DFT results

The (11-20) face of HfN2Nb (P-6m2) (7.6 Å thick layer) was studied in DFT-PBE, where its surface energy γ equals 2.35 J/m².
Within DFT-PBE, CdSiO3 (cadmium metasilicate) (C2/m) is found to have a length of lattice vector a of 13.92 Å, a unit cell dimension b of 2.994 Å, a lattice parameter c of 6.062 Å, a density ρ of 4.988 g/cm^3, an average nearest-neighbour interatomic distance of 1.757 Å and a conventional-cell β of 96.54 °. Experiment gives CdSiO3 (rhombic) a density of 4.93 g/cm³.
Within DFT-PBEsol, a neutral vacant nitrogen site in HfMoN2 (P3m1) (36 atoms/cell) is found to have a density of states within about 0.4 eV of the Fermi energy of 0.457 states/eV per atom.
Within DFT-PBEsol, NiAs-type PbPt is found to have a length of lattice vector a of 4.289 Å, a lattice parameter c of 5.472 Å, a density ρ of 15.32 g/cm^3, an average nearest-neighbour interatomic distance of 2.783 Å and a shortest nearest-neighbor distance of 2.736 Å. Experiment gives PbPt (P63/mmc) a = 4.258, c = 5.467 Å (anti-NiAs type, 298 K).
C3NbV3W2 (R3) was studied in PET-OMat-S (machine-learned potential), where its K_0 equals 247 GPa.
Te substituting for Sb in In3As2Sb (I-4m2) (1 in 5) was studied in DFT-PBE, where its length of lattice vector a equals 4.486 Å, its lattice parameter c equals 19.18 Å, its ⟨d⟩ from the doped site to its 4 NNs equals 2.943 Å and its relative variation of the volume per atom equals 0.843 %.
Within DFT-PBE, Cu2Te2Tl (I4/mmm) (remark: doubtful: it includes the strain energy of another functional's geometry) is found to have a formation energy per atom of -0.10 eV/atom. When it is measured, the formation enthalpy is -92 kJ/mol (298 K, EMF).
Within DFT-PBE, Se3TeZn4 (P-43m) is found to have a m_e* of 0.08 mₑ.
MgZnSi2O6 (R3) was studied in MACE-MPA-0 (machine-learned potential), where its polycrystalline shear modulus in the Voigt-Reuss-Hill approximation equals 89.52 GPa, its Young's modulus (Voigt–Reuss–Hill average) equals 230.1 GPa, its C11 equals 392.2 GPa, its C12 equals 142.0 GPa, its C13 equals 71.85 GPa and its C33 equals 288.1 GPa.
Within r²SCAN+D3(BJ), the (100) surface of Hf4N3 (I4/mmm) (11.2 Å film) is found to have a work function Φ of 2.79 eV.
Within DFT-r2SCAN, arsenic at the nitrogen position (next to 3 Hf and 3 Zr) in Hf2N5Zr3 (C2/m) (sublattice concentration 1/15) is found to have a density of states within about 0.4 eV of the Fermi energy of 0.321 states/eV per atom.
The (001) face of α-cristobalite silicon(IV) oxide (10.6 Å thick layer) was studied in DFT-PBE, where its average nearest-neighbour interatomic distance equals 1.611 Å, its vertical distance between the film's topmost and bottommost nuclei equals 9.887 Å and its shortest nearest-neighbor distance equals 1.533 Å.